Calculated properties

crystal  system  functional  remark  result
unsupported 6-cation-layer (001) slab cleaved from ferroelectric o-HfO2 (Pca21)  c as the polar axis, each termination takes up 1 H2O per cell of area 26 Å², terminations named for their as-cleaved polarity  one-shot HSE06 on r2SCAN+rVV10 orbitals and geometries  the same calculation in r2SCAN+rVV10 missed its lab check; the film left that phase as it relaxed, and what it became depends on the search; rough, as the bare film leaves this phase  adsorption energy per H2O relative to the bare film (negative if favorable) -1.582 eV
unsupported 8-cation-layer (101) slab cleaved from ferroelectric o-Hf0.5Zr0.5O2 (Pca21)  polar c axis, layer-by-layer Hf/Zr ordering, coverage of 1 H2O on each face with 1 H⁺ relocated from the positive to the negative face, both per 37 Å²  PBEsol on r2SCAN+rVV10 geometries  not checked against measurements; the bare film is only metastable  H2O uptake energy per cell with respect to the clean slab (negative values favor uptake) -4.619 eV
unsupported 4-cation-layer (101) slab cleaved from ferroelectric o-ZrO2 (Pca21)  polar axis along c, 1×2 supercell, 1 O²⁻ transferred from the negative to the positive surface per 74 Å²  one-shot HSE06 on r2SCAN+rVV10 orbitals and geometries  not checked against measurements; the bare film is only metastable; it may have no barrier to the lower form; only metastable  energy change relative to the bare film per pair of surface charges added (negative = favorable) -0.321 eV; ionisation potential shift relative to the clean slab (measured from the bulk valence band maximum, averaged over the two faces) 0.53 eV